{"formula": "ZrVFe4", "sg": "F-43m", "xc": "r²SCAN", "absorption cross section per unit volume of a small sphere in water from 400 to 700 nm [μm²/μm³]": 14, "absorption cross section per unit volume of a small sphere in water from 700 to 1350 nm [μm²/μm³]": 3.6}
{"formula": "BaRh3Ge2", "sg": "Imma", "xc": "r²SCAN", "absorption cross section per unit volume of a small sphere in water from 400 to 700 nm [μm²/μm³]": 19, "absorption cross section per unit volume of a small sphere in water from 700 to 1350 nm [μm²/μm³]": 5.8}
{"formula": "Hf4IrAu", "sg": "P4/mmm", "xc": "r²SCAN", "absorption cross section per unit volume of a small sphere in water from 400 to 700 nm [μm²/μm³]": 13, "absorption cross section per unit volume of a small sphere in water from 700 to 1350 nm [μm²/μm³]": 5.4}
{"formula": "GaSn5", "sg": "Cmmm", "xc": "r²SCAN", "absorption cross section per unit volume of a small sphere in water from 400 to 700 nm [μm²/μm³]": 3.9, "absorption cross section per unit volume of a small sphere in water from 700 to 1350 nm [μm²/μm³]": 1.4}
{"formula": "YAuSi", "sg": "P-6m2", "xc": "r²SCAN", "absorption cross section per unit volume of a small sphere in water from 400 to 700 nm [μm²/μm³]": 23, "absorption cross section per unit volume of a small sphere in water from 700 to 1350 nm [μm²/μm³]": 7.1}
{"formula": "Ni3CuBe2", "sg": "P4/mmm", "xc": "r²SCAN", "absorption cross section per unit volume of a small sphere in water from 400 to 700 nm [μm²/μm³]": 19, "absorption cross section per unit volume of a small sphere in water from 700 to 1350 nm [μm²/μm³]": 4.3}
{"formula": "Pd2ZrIn", "sg": "P6_3/mmc", "xc": "r²SCAN", "absorption cross section per unit volume of a small sphere in water from 400 to 700 nm [μm²/μm³]": 12, "absorption cross section per unit volume of a small sphere in water from 700 to 1350 nm [μm²/μm³]": 9.7}
{"formula": "Ba2Pd3As3", "sg": "Immm", "xc": "r²SCAN", "absorption cross section per unit volume of a small sphere in water from 400 to 700 nm [μm²/μm³]": 20, "absorption cross section per unit volume of a small sphere in water from 700 to 1350 nm [μm²/μm³]": 8.3}
{"formula": "ScMg3Rh3", "sg": "Cmmm", "xc": "r²SCAN", "absorption cross section per unit volume of a small sphere in water from 400 to 700 nm [μm²/μm³]": 20, "absorption cross section per unit volume of a small sphere in water from 700 to 1350 nm [μm²/μm³]": 7.5}
{"formula": "ZrRhAu", "sg": "I4mm", "xc": "r²SCAN", "absorption cross section per unit volume of a small sphere in water from 400 to 700 nm [μm²/μm³]": 7.2, "absorption cross section per unit volume of a small sphere in water from 700 to 1350 nm [μm²/μm³]": 7.2}
{"formula": "CoPd", "sg": "P4/mmm", "xc": "r²SCAN", "absorption cross section per unit volume of a small sphere in water from 400 to 700 nm [μm²/μm³]": 15, "absorption cross section per unit volume of a small sphere in water from 700 to 1350 nm [μm²/μm³]": 3.6}
{"formula": "Ge2Te3", "sg": "R-3m", "xc": "r²SCAN+rVV10", "absorption cross section per unit volume of a small sphere in water from 400 to 700 nm [μm²/μm³]": 9.2, "absorption cross section per unit volume of a small sphere in water from 700 to 1350 nm [μm²/μm³]": 6.7}